First-principles data

## tetragonal LaCo2B2 (I4/mmm, No. 139), pressure: 3 GPa
DFT (PBEsol) results
ρ0λ along c: 10.26 10⁻¹⁶ Ω m²